Computed values

CoOsS$_{4}$ in P2$_{1}$/c, no. 14
functional: r2SCAN
crystal density: 7.14 g/cc
energy above the convex hull of competing phases: 10 meV/atom
cohesive energy: 4.58 eV atom⁻¹
total DOS at the Fermi energy: 0.18 per eV per atom

RaSi7P10 in P1, no spin
functional: r2SCAN
crystal density: 3.23 g/cc
cohesive energy: 4.14 eV atom⁻¹

Cs2TlInCl6 in Fm-3m
functional: r2SCAN+rVV10
crystal density: 4.00 g/cc
energy above the convex hull of competing phases: 19 meV/atom
cohesive energy: 3.27 eV atom⁻¹

MnSe in Pm-3m, no. 221
functional: PBE
crystal density: 6.52 g/cc
energy above the convex hull of competing phases: 441 meV/atom
cohesive energy: 3.26 eV atom⁻¹
total DOS at the Fermi energy: 0.62 per eV per atom
measured: MnSe (Fm-3m): density 5.45 g/cm³, cohesive energy 680 kJ/mol (heats of formation)

ThMn$_{2}$Si$_{2}$ in I4/mmm, no. 139
functional: PBE
crystal density: 8.00 g/cc
energy above the convex hull of competing phases: -85 meV/atom
cohesive energy: 5.25 eV atom⁻¹
total DOS at the Fermi energy: 0.22 per eV per atom

KLiSi$_{2}$O$_{5}$ in P2$_{1}$, no. 4
functional: r2SCAN+rVV10
crystal density: 2.63 g/cc
energy above the convex hull of competing phases: -9 meV/atom
cohesive energy: 5.77 eV atom⁻¹

Na2RhH7 in Cmcm
functional: r2SCAN
crystal density: 2.64 g/cc
energy above the convex hull of competing phases: -2 meV/atom
cohesive energy: 2.69 eV atom⁻¹

Lu2GeO5 in C2/c
functional: r2SCAN
crystal density: 7.73 g/cc
energy above the convex hull of competing phases: 19 meV/atom
cohesive energy: 6.48 eV atom⁻¹

PrPt in Cmcm, no. 63
functional: r2SCAN
crystal density: 11.35 g/cc
energy above the convex hull of competing phases: -89 meV/atom
total DOS at the Fermi energy: 0.67 per eV per atom

Li$_{2}$MnN$_{2}$H$_{2}$ in Ibam, no. 72
functional: r2SCAN
crystal density: 2.73 g/cc
energy above the convex hull of competing phases: 37 meV/atom
cohesive energy: 3.50 eV atom⁻¹

Mn$_{2}$(BO$_{3}$)(CO$_{3}$) in P1, no. 1
functional: r2SCAN
crystal density: 3.92 g/cc
energy above the convex hull of competing phases: 22 meV/atom
cohesive energy: 5.74 eV atom⁻¹

PbCdOF2 in Cmcm
functional: r2SCAN+rVV10
crystal density: 8.05 g/cc
energy above the convex hull of competing phases: 14 meV/atom
cohesive energy: 3.88 eV atom⁻¹

Sc$_{3}$NiPd$_{2}$Ga$_{3}$ in P-62m, no. 189
functional: r2SCAN
crystal density: 6.86 g/cc
energy above the convex hull of competing phases: -2 meV/atom
cohesive energy: 4.54 eV atom⁻¹
total DOS at the Fermi energy: 0.87 per eV per atom

LiHfCuP$_{2}$ in P3m1, no. 156
functional: r2SCAN
crystal density: 6.63 g/cc
energy above the convex hull of competing phases: -3 meV/atom
cohesive energy: 4.61 eV atom⁻¹
total DOS at the Fermi energy: 0.08 per eV per atom

β-MgMoO$_{4}$
functional: r2SCAN
crystal density: 3.81 g/cc
energy above the convex hull of competing phases: -46 meV/atom
cohesive energy: 5.61 eV atom⁻¹

Pb(OH)$_{2}$ in Fdd2, no. 43
functional: r2SCAN+rVV10
crystal density: 6.39 g/cc
energy above the convex hull of competing phases: 37 meV/atom
cohesive energy: 3.81 eV atom⁻¹
measured: Pb(OH)2 (phase not stated): density 5.69 g/cm³

Na$_{4}$Li$_{2}$Sc$_{4}$S$_{9}$ in P3m1, no. 156, spin-unpolarized
functional: r2SCAN
crystal density: 2.55 g/cc
cohesive energy: 4.53 eV atom⁻¹

Th3InN in Pm-3m
functional: r2SCAN
crystal density: 10.88 g/cc
energy above the convex hull of competing phases: 26 meV/atom
cohesive energy: 5.83 eV atom⁻¹
total DOS at the Fermi energy: 0.87 per eV per atom

KTl$_{5}$S$_{3}$ in C2/m, no. 12
functional: r2SCAN+rVV10
crystal density: 6.90 g/cc
energy above the convex hull of competing phases: 25 meV/atom
cohesive energy: 2.98 eV atom⁻¹

PbICl in P-62m
functional: r2SCAN+rVV10
crystal density: 6.91 g/cc
cohesive energy: 3.03 eV atom⁻¹

Pt$_{7}$In in Fm-3m, no. 225
functional: r2SCAN
crystal density: 19.54 g/cc
energy above the convex hull of competing phases: 1 meV/atom
cohesive energy: 5.49 eV atom⁻¹
total DOS at the Fermi energy: 1.21 per eV per atom

Li$_{4}$NiFe$_{3}$O$_{8}$ in P2/m, no. 10
functional: r2SCAN
crystal density: 4.52 g/cc
cohesive energy: 4.77 eV atom⁻¹

Hg$_{3}$TiS$_{2}$Cl$_{6}$ in P-3m1, no. 164
functional: r2SCAN+rVV10
crystal density: 4.86 g/cc
energy above the convex hull of competing phases: -8 meV/atom
cohesive energy: 2.88 eV atom⁻¹

AlSiP$_{3}$ in Pnma, no. 62
functional: r2SCAN
crystal density: 2.76 g/cc
energy above the convex hull of competing phases: 12 meV/atom
cohesive energy: 4.06 eV atom⁻¹

MnFeF6 in P21/c
functional: r2SCAN+U
crystal density: 3.73 g/cc

Sr$_{2}$TlIn in Fm-3m, no. 225
functional: r2SCAN
crystal density: 6.05 g/cc
energy above the convex hull of competing phases: 5 meV/atom
cohesive energy: 2.55 eV atom⁻¹
total DOS at the Fermi energy: 0.14 per eV per atom

ZnCN$_{2}$ in R-3m, no. 166
functional: r2SCAN
crystal density: 4.13 g/cc
energy above the convex hull of competing phases: 52 meV/atom
cohesive energy: 4.75 eV atom⁻¹

Li3Co2(PO4)(P2O7) in P1
functional: r2SCAN+U
crystal density: 3.02 g/cc
energy above the convex hull of competing phases: 29 meV/atom

Pt$_{6}$Be$_{2}$Al$_{7}$ in P-3m1, no. 164
functional: r2SCAN
crystal density: 10.05 g/cc
energy above the convex hull of competing phases: 46 meV/atom
cohesive energy: 5.41 eV atom⁻¹
total DOS at the Fermi energy: 0.25 per eV per atom

LiMn$_{2}$GaO$_{6}$ in P31c, no. 159
functional: r2SCAN+U
crystal density: 5.02 g/cc

Na$_{2}$MgSe$_{2}$ in P2$_{1}$/c, no. 14
functional: r2SCAN+rVV10
crystal density: 3.13 g/cc
cohesive energy: 3.26 eV atom⁻¹

NaSrHfNbO$_{6}$ in F-43m, no. 216
functional: r2SCAN
crystal density: 6.03 g/cc
energy above the convex hull of competing phases: 22 meV/atom
cohesive energy: 6.45 eV atom⁻¹